When the (01-12) surface of 57R-SiC (R3m) (ending in C (out of Si4C4) over SiC (out of Si3C3), half a plane of Si4C4, half a plane of Si4C4, Si4C4, Si3C3 (out of Si4C4) and Si3C3, from the bulk band edges) is calculated with hybrid DFT (HSE06), the VBM depth below vacuum is 6.28 eV. Experimentally, SiC (cubic, F-43m) has an ionisation energy of 7 eV (photoemission threshold). We ran DFT (r2SCAN) on normal spinel TiMg2O4 (111) (outermost layer half a layer of Mg, subsurface 4 O, from the bulk band edges) and found that its VBM depth below vacuum is 5.16 eV. We ran hybrid DFT (HSE06) on orthorhombic CaF2 (100) (#62) (outermost layer F, subsurface F and 2 Ca, from the bulk band edges) and found that its VBM depth below vacuum is 9.80 eV. In experiments on CaF2 (Fm-3m), the ionisation energy is 11.96 eV (printed as work function, Fermi energy plus half the gap). We ran DFT (r2SCAN) on monoclinic Ca2O5S (001) (#12) (outermost layer O, subsurface OS, from the bulk band edges) and found that its VBM depth below vacuum is 6.35 eV. We ran DFT (r2SCAN) on the (103) surface of Sr3Sc2O6 (I4/mmm) (ending in Sr over 2 O, from the bulk band edges) and found that its VBM depth below vacuum is 3.48 eV. When orthorhombic Zn3Cs4F10 (010) (#64) (outermost layer CsF, subsurface Zn, from the bulk band edges) is calculated with DFT (r2SCAN), the VBM depth below vacuum is 5.98 eV. We ran DFT (r2SCAN) on monoclinic Sn2AgYS4 (100) (#10) (outermost layer half a layer of AgSn, subsurface 2 S, from the bulk band edges) and found that its VBM depth below vacuum is 3.92 eV. When the (0001) surface of RbScCr2O8 (P-3m1) (ending in half a plane of Rb over O, from the bulk band edges) is calculated with DFT (r2SCAN), the VBM depth below vacuum is 6.33 eV. When orthorhombic ordered In0.5Al0.5N (100) (#26) (outermost layer InN, subsurface AlN, from the bulk band edges) is calculated with hybrid DFT (HSE06), the VBM depth below vacuum is 5.46 eV. We ran DFT (r2SCAN) on tetragonal B2AsP (001) (#122) (outermost layer half a layer of B, subsurface AsP, from the bulk band edges) and found that its VBM depth below vacuum is 5.04 eV. When orthorhombic V2AuS4 (010) (#44) (outermost layer half a layer of Au, subsurface 2 S, from the bulk band edges) is calculated with hybrid DFT (HSE06), the VBM depth below vacuum is 5.01 eV. We ran hybrid DFT (HSE06) on tetragonal Th2N2Te (001) (#139) (outermost layer half a layer of Te, subsurface Th, from the bulk band edges) and found that its VBM depth below vacuum is 6.19 eV.